formula, symmetry, case, theory, result
Na2AgSbBr6, R3, "I on the Br site (site 1 of 2), substitution level 1/24", DFT-PBEsol, substitutional energy 0.38 eV
chalcopyrite copper indium sulfide, -, "Gd on the In site, substitution level 1/8", DFT-PBEsol, a-axis length 5.494 Å; length of lattice vector c 11.12 Å; mean distance between the dopant and its 4 nearest neighbours 2.613 Å; volumetric strain based on volume per atom 1.104 %
Ge3C2, Imm2, "(110) face, 8.1 Å thick", SevenNet-l3i5 (machine-learned potential), γ_surf 1.36 J m-2
Lu2S2Te, Immm, "(010) surface, 5.2 Å film", DFT (LDA), calculated E_g 2.31 eV